Calculated properties

Calculations on CuHg2GaS4 (I-4, #82) with HISS yield a volume of 21.8 Å³ per atom.